Task: estimate the PBEsol result for a Pt_{Co} center in Heusler TiCo2Al [Fm-3m, no. 225] (1 out of 16).
Answer: substitution energy -0.51 eV

Q: What does MS-B86bl give for a neutral Ta_{Al} center (next to 8 Al, 3 Mo and 1 Ta) in TaNbMoAl9 [Cm, no. 8] (36-atom supercell)?
A: The density of states within about 0.4 eV of the Fermi energy is 0.335 states/eV per atom, the net spin magnetisation per cell is 0.002 μ_B and the maximum site-projected spin moment is 0.000 μ_B.